Q: What does LAK on r2SCAN geometries give for a Ga atom (with a share of the trapped electrons; neighbours O at 1.94, 1.95 and 1.97 Å; nearest metal Zn at 2.44 Å; 1.47 Å from the defect) at an O vacancy holding one H (charge -1; as H on metal; the missing O was bonded to 3 In and 1 Ga; nearest metals Ga at 1.5 Å, Zn at 1.9 Å, Ga at 2.2 Å, Zn at 3.2 Å and Ga at 3.3 Å) in amorphous InGaZnO4 (remark: such values missed their lab check; a learned potential made the glass; metals trap two of the electrons, and in HSE06 such forms are almost never as stable as charge +1; the sign means little, as η is near 1)?
A: The gallium-71 quadrupolar coupling C_Q is 16.2 MHz and the EFG asymmetry parameter η is 0.95.